| Compound | Space group | Case | Method | Remark | IP [eV] |
|---|---|---|---|---|---|
| ordered GaP0.75Sb0.25 | Cm, monoclinic | (010) surface, 7.9 Å film | HSE06 | - | 5.54 |
| HgCd2Te3 | Imm2, orthorhombic | (010) surface, 6.9 Å film | r2SCAN+D3(BJ)-ATM | - | 5.20 |
| PbMg2S3 | - | film, in (11-20) orientation,, about 8 Å thick (on the ordered crystal's own axes), with Hg for the outermost Pb | PBEsol | - | 5.92 |
| ordered Cd0.2Zn0.8S0.4Se0.6 | Imm2, orthorhombic | (100) surface, 7.9 Å film | HSE06 | - | 6.42 |
| ordered Cd0.4Zn0.6Se | I-4m2, tetragonal | (100) surface, 4.1 Å film | LDA | - | 5.76 |
| Ir2Si | Pnma | (001) surface, 3.8 Å film | HSE06 | - | 4.91 |
| AuRb2Cl | R-3m, rhombohedral | (10-10) surface, 5.4 Å film | r2SCAN | - | 4.51 |
| CoAsO4 | Imma, orthorhombic | (110) surface, 8.0 Å film | LDA | - | 6.32 |
| YFBr2 | P63/mmc, hexagonal | nanosheet, 3 layers | r2SCAN+D3(BJ) | - | 7.82 |
| ordered Hg0.4Zn0.6Te | Cm, monoclinic | (010) surface, 4.4 Å film | PBEsol | - | 5.22 |
| perovskite YGaO3 | Pnma | (100) surface, 8.3 Å film | r2SCAN+D3(BJ)-ATM | - | 6.44 |
| Hf2CN4 | P-3m1, trigonal | (11-20) surface, 3.5 Å film | optB88-vdW | - | 5.16 |
| Al5NP3As | Imm2, orthorhombic | (100) surface, 7.5 Å film | LDA | - | 5.26 |
| WYN3 | C2/m, monoclinic | (010) surface, 3.6 Å film | r2SCAN+SOC | - | 5.26 |
| KOsF6 | R-3 | (11-20) surface, 11.3 Å film | optPBE-vdW | - | 7.45 |
| PbMn2Br6 | - | I substituting for Br (next to 3 Mn) in a sheet, 1 in 18 | LDA | - | 6.49 |
| YF3 | P-3c1, trigonal | (0001) surface, 6.9 Å film | HSE06 | - | 10.32 |
| Cd2MgSe3 | C2/m, monoclinic | (100) surface, 11.8 Å film | mTASK | - | 5.04 |
| Ag2CaS2 | P-3m1, trigonal | (11-20) surface, 10.3 Å film | LDA | - | 5.07 |
| Ta3O7F | Cmmm, orthorhombic | (010) surface, 5.3 Å film | HISS | - | 7.47 |
| GaAg2BS4 | I-4, tetragonal | (100) surface, 5.5 Å film | PBEsol | - | 5.43 |
| CsAuSe3 | C2/c | (001) surface, 7.1 Å film | r2SCAN | - | 5.01 |
| ordered Hg0.6Zn0.4Te | C2, monoclinic | (100) surface, 5.0 Å film | r2SCAN+D3(BJ) | - | 5.22 |
| Ce2N2Se | P-3m1, trigonal | (10-11) surface, 9.1 Å film | HSE06 | - | 2.85 |
| Cs2Sb2Al2O7 | P-3m1, trigonal | (10-11) surface, 8.7 Å film | TASK | - | 4.31 |
| Zn2MgTe3 | I-4m2, tetragonal | (100) surface, 6.5 Å film | r2SCAN+D4 | - | 5.53 |
| AlSCl | - | neutral vacant sulfur site in a sheet, 36-atom cell | r2SCAN | doubtful | 7.93 |
| ZnBeS2 | Cm, monoclinic | (010) surface, 9.0 Å film | HSE06 | - | 6.92 |
| Nb2Mg2O7 | C2/m, monoclinic | (010) surface, 8.7 Å film | vdW-DF-C09 | - | 6.95 |
| alpha-ThCl4 | - | (110) surface, 9.1 Å film | r2SCAN | - | 8.65 |
| RhCsSe2 | P-3m1, trigonal | (11-20) surface, 9.7 Å film | r2SCAN | - | 3.05 |
| perovskite VGdO3 | - | (100) surface, 8.4 Å film | r2SCAN | not the ground state | 3.32 |